DFT results

| Formula | Space group | Case | Method | Result |
|---|---|---|---|---|
| Mg2HfO4 | P4122 | - | r2SCAN | volume 11.7 Å³ per atom |
| Be2TeSe | I-42d | - | DD-RSH-CAM | calculated band gap by DD-RSH-CAM 3.12 eV |
| tetragonal Nb2Al3 | I4/mmm, tetragonal | (105) slab | r2SCAN | surface energy 1.47 J/m² |
| monoclinic Cd3Te2Se | Cc, monoclinic | tellurium-on-cadmium antisite | the study of a defect in HSE06 (with r²SCAN+rVV10's lattice and size correction) | defect's donor level by HSE06, below the conduction-band bottom 0.89 eV; defect's deepest level by HSE06, from the nearer band edge 0.58 eV |